transition-state theory on r2SCAN+rVV10 (no better than guessing on published processes) predicts that the initial uptake of (benzene)(1,3-cyclohexadiene)ruthenium after the inhibitor aniline (100 Pa; a layer with a one-molecule gap in each cell wherever it stays) on bare Ru(0001) versus methylated amorphous SiO2 (SiOCH model) with 2.8 Si-CH3 per nm² and 1.4 OH per nm² (precursor pressure of 10 Pa) (remark: this method missed its lab check on sticking probabilities; first steps on ideal surfaces, not a film's selectivity; one patch of a glass that a learned potential made; the limits are for a further step that takes 1 s or no time; the slab may have a lower form; this approach missed its lab check on selectivity; uptake on Ru(0001) may be too high; uptake on SiOCH is rough) has a lower limit of log10 of the uptake rate on Ru(0001) over that on SiOCH (150 °C) of 9.9, a lower limit of log10 of the uptake rate on Ru(0001) over that on SiOCH (250 °C) of 9.2, a lower limit of log10 of the uptake rate on Ru(0001) over that on SiOCH (350 °C) of 8.8, a upper limit of log10 of the uptake rate on Ru(0001) over that on SiOCH (150 °C) of 12.4, a upper limit of log10 of the uptake rate on Ru(0001) over that on SiOCH (250 °C) of 13.8 and a upper limit of log10 of the uptake rate on Ru(0001) over that on SiOCH (350 °C) of 14.7.